Calculated properties

DFT (r2SCAN) gives In1 N4 Nb1 W1 (Cm) a density of 8.49 g cm⁻³, a formation energy ΔEcp relative to the most competing phases of 127 meV/atom and a cohesive energy of 5.65 eV atom⁻¹.
r2SCAN+rVV10 predicts that MgAu2S2 (P-1) has a density of 7.45 g cm⁻³, a formation energy ΔEcp relative to the most competing phases of 49 meV/atom and a cohesive energy of 3.79 eV atom⁻¹.